Computed values

Formula & System & Theory & Remark & VBM depth below vacuum [eV] \\
\hline
USbAsO$_6$ & free-standing 2D crystal, +3% biaxial strain in its plane & vdW-DF-cx & doubtful & 6.43 \\
ZnCl2 & sheet, +1.5% biaxial strain in its plane & DFT (LDA) & - & 7.94 \\
GeBiSbTe4 & ultrathin sheet, +3.6% equibiaxial in-plane strain & DFT-PBEsol & doubtful & 5.39 \\
Sn$_2$HfS$_6$ & free-standing 2D crystal & SCAN & - & 6.99 \\